First-principles data

Within r2SCAN+rVV10, a 3-layer stack of WS2 in AbA BcB CaC stacking (sites lettered from the bottom, anions in capitals) (remark: not checked against measurements) is found to have an interlayer binding energy per interface of 22.02 meV Å⁻².

Within r2SCAN+rVV10, WSe$_{2}$ (4 ML, layer sequence AbA BcB CbC BaB) (sites lettered from the bottom, anions in capitals) (remark: not checked against measurements) is found to have an interlayer binding energy per interface of 22.03 meV Å⁻², a change in electrostatic potential from the bottom vacuum to the top vacuum of -96.1 mV and a perpendicular 2D polarization P$_{⊥}$ (positive from bottom to top) of -0.851 pC/m.